Computed values

## 4H-SiC in P63mc, Cl on C's site, 4H polytype, charge +2, spin 1/2, on the hexagonal site of C, about Cs symmetry, nucleus: C with 4 Si at 1.83 to 1.90 Å, 1.83 Å from the atom with the most spin, mean of 2 alike
PBEsol on HSE06 geometries results
A_iso(¹³C): 12.2 MHz
dipolar part of the ¹³C hyperfine interaction, (A∥ − A_iso)/2: 1.93 MHz
Voronoi spin population of the atom: 0.025 electrons